With r²SCAN-D4/SMD//B3LYP-D4, we obtain for the wet chemical oxidation of the Ge-Si bond in SiGe (cluster model GeH(GeH₃)₂-SiH₃) by aqueous H₂O₂ (3 further explicit waters, etchant at 1 mol/L, multistep oxidation) (remark: this method missed its lab check; the change with temperature is unreliable; ωB97M-V's barriers for Ge and SiGe are far above those from measured etch rates) a log10 of the Eyring rate per bond in s⁻¹ (80 °C, 1 mol/L of etchant) of -1.7.
Calculations on a free pair of neutral helium and molybdenum atoms (lowest electronic state found, relative to the separate atoms) with scalar-relativistic CCSD(T) (remark: not checked against measurements) yield an interaction energy (0.7 Å apart) of 73.20 eV, an interaction energy (0.8 Å apart) of 46.23 eV, an interaction energy (0.9 Å apart) of 30.15 eV, an interaction energy (1 Å apart) of 19.84 eV, an interaction energy (1.1 Å apart) of 12.96 eV and an interaction energy (1.2 Å apart) of 8.530 eV.
With r²SCAN-D4//ωB97X-D3(BJ), we obtain for the gas-phase ion-pair formation e⁻ + TiOCl → TiO⁺ + Cl⁻ + e⁻ (remark: not checked against measurements) a thermochemical threshold energy at 0 K of 8.01 eV.
Calculations on the gas-phase bond fission of WClBr₂ yielding WBr₂ + Cl with CCSD(T)//ωB97X-D3(BJ) (remark: not checked against measurements) yield a bond dissociation energy at 0 K of 4.36 eV.
Calculations on AlCl₂ adsorbed on the Al-terminated RuAl(100) surface with RPBE//rev-vdW-DF2 (remark: the same calculation in rev-vdW-DF2 missed its lab check) yield a formation energy (against Al(s), HCl(g) and H2(g)) of -2.51 eV.
Calculations on an arsenic-vacancy complex in cubic diamond (C) (in its lowest form at each charge) with HSE yield a transition level above the valence band top at a hydrostatic volume change of -1.5% (0/-1) of 1.336 eV, a transition level above the valence band top at a hydrostatic volume change of +1.5% (0/-1) of 1.342 eV, a transition level above the valence band top at -2% biaxial strain in the (001) plane in the most favourable orientation (0/-1) of 1.289 eV, a transition level above the valence band top at +2% biaxial strain in the (001) plane in the most favourable orientation (0/-1) of 1.173 eV, a transition level above the valence band top at -1% strain under uniaxial stress along [110] in the most favourable orientation (0/-1) of 1.277 eV and a transition level above the valence band top at +1% strain under uniaxial stress along [110] in the most favourable orientation (0/-1) of 1.294 eV.
Calculations on a substitutional tantalum impurity at the tin site in rutile SnO₂ (P4₂/mnm, #136) (charge +1, atom: Sn with 6 O at 2.04 to 2.12 Å, 3.2 Å from the defect) with r²SCAN yield a Bader charge of Sn (ground state) of 2.58 e and a change in the Bader charge of Sn (from the perfect crystal) of 0.00 e.
Calculations on wurtzite GaN with Lu on 8.33% of the cation sites ((0001) film at -1% biaxial strain, one quasi-random Ga44Lu4N48 cell) with r²SCAN+rVV10 yield a density of 6.660 g/cm³, an effective polar phonon frequency (perpendicular to c) of 557 cm-1 and an effective polar phonon frequency (along c) of 523 cm-1.
With r²SCAN, we obtain for B on Si's site next to interstitial O in 4H-SiC (P63mc) (in its lowest form at each charge) (remark: not checked against measurements) a transition level above valence band (0/-1) of 0.75 eV, a pressure coefficient of the transition level's height above the valence band (0/-1) of -15 meV/GPa and a pressure coefficient of the transition level's depth below the conduction band (0/-1) of 18 meV/GPa.
Calculations on a substitutional zinc impurity at the gallium site in alpha-Ga₂O₃ (charge -1, no free-carrier scattering, averaged over directions) with r²SCAN + T-matrix and Boltzmann transport (remark: this method missed its lab check on dopants that give free carriers; the defect's scattering is probably a little low) yield a lattice thermal conductivity at 300 K (1e17 defects/cm³) of 16.3 W/(m K), a lattice thermal conductivity at 300 K (1e18 defects/cm³) of 16.3 W/(m K), a lattice thermal conductivity at 300 K (1e19 defects/cm³) of 16.3 W/(m K), a lattice thermal conductivity at 300 K (1e20 defects/cm³) of 15.9 W/(m K) and a lattice thermal conductivity at 300 K (1e21 defects/cm³) of 13.4 W/(m K).
Calculations on the reaction O(surface) + Cl2(g) → 2 Cl(surface) + 1/2 O2(g) on initially clean m-ZrO₂(1̄11) after O → 2 Cl exchange at 0.8 O sites per nm² (1.33 nm² cell) with r²SCAN+rVV10 (remark: not checked against measurements) yield a mean reaction energy (from zero up to this coverage) of -1.88 eV.
Calculations on an In atom (with a share of the trapped electrons; neighbours O at 2.06, 2.06 and 2.09 Å; nearest metal In at 3.23 Å; 2.96 Å from the defect) at interstitial H (charge -1; as a hydroxyl; nearest metals In at 2.6 Å, In at 2.6 Å, In at 2.8 Å, In at 2.9 Å and In at 3.0 Å) in amorphous In2O3 with r²SCAN (remark: a learned potential made the glass; it may ionize in a larger cell; metals trap two of the electrons, and in HSE06 such forms are almost never as stable as charge +1; includes a lasting rearrangement of the glass) yield a gain of s electrons in the atom's sphere (relative to the same atom without the defect) of 0.09.
With r²SCAN, we obtain for Ni on Ta's site in TaC (Fm-3m) (rich limits set by the pure elements or spontaneous vacancies, ignoring other compounds) (remark: not checked against measurements) a solution energy (Ta-rich, Ni from bulk Ni) of 2.69 eV and a solution energy (C-rich, Ni from bulk Ni) of 2.06 eV.
Calculations on CHNH adsorbed on Al/Ni-terminated NiAl(110) with rev-vdW-DF2 yield a net Bader charge on the adsorbate of -1.12 e, a work function change on adsorption (one adsorbate per 0.94 nm²) of -0.56 eV and a highest harmonic wavenumber of the adsorbate of 3326 cm-1.
With ωB97M-V//ωB97X-D3(BJ), we obtain for the gas-phase dissociation CH2OMe⁻ (rearranged) → OCH3 + CH2⁻ (parent molecule: methoxymethyl radical) (remark: not checked against measurements) a dissociation energy at 0 K of 5.27 eV.
Calculations on scission of a ring bond in cyclo[CH(O)CHCHCHCH]*, yielding CHCHCHCHCHO*, on Ru(0001) with r²SCAN+rVV10//rev-vdW-DF2 (remark: not checked against measurements) yield a reaction energy (each species adsorbed separately) of -0.67 eV.
With HSE, we obtain for body-centered cubic Mo (r2SCAN structure) a ballistic conductance per area (across the (001) plane) of 1.15 ×10¹⁵ S/m², a ballistic conductance per area (across the (110) plane) of 1.06 ×10¹⁵ S/m² and a ballistic conductance per area (across the (111) plane) of 1.11 ×10¹⁵ S/m².
With LAK on r²SCAN geometries, we obtain for an O atom (neighbours Ga at 1.83 Å (which has 4 O), Zn at 1.93 Å (4 O), Zn at 1.98 Å (5 O); 3.64 Å from the defect) at an O vacancy holding one H (charge -1; as H on metal; the missing O was bonded to 1 In, 1 Ga and 1 Zn; nearest metals Ga at 1.4 Å, In at 1.7 Å, Zn at 2.2 Å, Zn at 3.3 Å and In at 3.5 Å) in glassy InGaZnO₄ (remark: such values missed their lab check; a learned potential made the glass; metals trap two of the electrons, and in HSE06 such forms are almost never as stable as charge +1) a quadrupole coupling C_Q of ¹⁷O of 4.25 MHz and a field-gradient asymmetry η of 0.36.
With transition-state theory on rev-vdW-DF2//r²SCAN+rVV10, we obtain for the reaction [C4H12NSi]* + Mo(MeCp)(CO)2(NO) → [C4H12NSi]Mo(MeCp)(CO)(NO)* + CO (Mo(MeCp)(CO)2(NO) = dicarbonyl(methylcyclopentadienyl)(nitrosyl)molybdenum) at a full inhibitor layer of bis(dimethylamino)dimethylsilane (bound by SiMe2(NMe2)2 + H* → SiC4H12N* + C2H7N; 1.8 per nm²), less one molecule per cell, on a-Al₂O₃ (7.2 OH/nm²) (1.11 nm² cell, gas at 10 Pa) (remark: not checked against measurements; an unconfirmed saddle; one patch of a glass that a learned potential made; the slab has a lower form; with estimated vibrations) a log10 of the rate constant of the reaction from the adsorbed state in s⁻¹ (250 °C) of -7.4.
With HSE06 on r²SCAN geometries, we obtain for an In atom (neighbours O at 2.03, 2.14, 2.15, 2.15 and 2.35 Å; nearest metal Zn at 3.01 Å; 2.36 Å from the defect) at an O vacancy (charge +2; the missing O was bonded to 3 In and 1 Zn; nearest metals In at 2.4 Å, In at 2.4 Å, In at 2.4 Å, Zn at 2.9 Å and In at 3.2 Å) in a-In–Ga–Zn–O with cation ratio In:Ga:Zn = 3:1:2 (remark: such values missed their lab check, which had only other elements; a learned potential made the glass) a quadrupole coupling C_Q of ¹¹⁵In of -341 MHz and a field-gradient asymmetry η of 0.34.
Calculations on body-centered cubic Ta (r2SCAN structure) with PBEsol + Boltzmann transport with a constant mean free path (remark: the same calculation in r2SCAN missed its lab check) yield an apparent carrier density from the size of the mean Hall coefficient at 295 K of 6.69 ×10²² cm⁻³ and a Hall mobility at 295 K per nm of mean free path of 2.21 cm²/(V s).
Calculations on Pb on Ga's site in CuAu-ordered GaAlAs2 (P-4m2) (an ordered alloy) with G0W0@r²SCAN + r²SCAN relaxation energies (remark: spin-orbit coupling matters here, and is left out; not converged with the cell's size; not checked against measurements) yield a transition level above valence band (+1/0) of 1.38 eV and a transition level above valence band (0/-1) of 1.77 eV.
Calculations on tungsten impurity atoms dissolved in MoSi₂ (I4/mmm, #139) (rich limits set by the pure elements or spontaneous vacancies, ignoring other compounds) with RPBE on r²SCAN geometries (remark: the same calculation in r2SCAN missed its lab check; may not be converged with the cell's size; this route is in doubt) yield an equilibrium activation energy of diffusion by Mo vacancies, from its most stable site (Mo-rich) of 9.79 eV and an equilibrium activation energy of diffusion by Mo vacancies, from its most stable site (Si-rich) of 8.41 eV.
With ωB97X-D3(BJ), we obtain for the exchange reaction MoCl₄(g) + SiH(CH₃)₃(g) → MoHCl₃(g) + SiCl(CH₃)₃(g) a Mo-H distance (new bond in the first product) of 1.65 Å, a Mo-H Mayer bond order (new bond in the first product) of 0.98, a Hirshfeld charge on the Mo in the first product of 0.57 e, a Si-Cl distance (new bond in the second product) of 2.08 Å, a Si-Cl Mayer bond order (new bond in the second product) of 1.09 and a Hirshfeld charge on the Si in the second product of 0.39 e.